DFT results

solid Sn(C6H6NSe)(Me)2Cl (C6H6NSe has SMILES Cc1cccnc1[Se-]), molecular crystal, space group P21/c, Z = 4 in the primitive cell
functional: rev-vdW-DF2
shortest intermolecular H-H contact: 2.25 Å
shortest intermolecular Sn-Cl contact: 4.11 Å